{"formula": "β-lithium aluminide", "sg": "Fd3̄m", "case": "+3% uniaxial strain along [111]", "observed": "unstrained LiAl (NaTl type, Fd-3m): band gap 0 eV (metallic, no gap)", "xc": "DFT-PBE", "calculated band gap [eV]": 0.00}
{"formula": "Mo (molybdenum)", "sg": "Im3̄m", "case": "-1.6% biaxial strain in the (001) plane", "observed": "unstrained Mo (Im-3m): resistivity 5.03 μΩ cm (near 273 K (temperature printed as 237 K))", "xc": "DFT-PBEsol", "phonon-limited resistivity at 300 K [μΩ cm]": 5.0}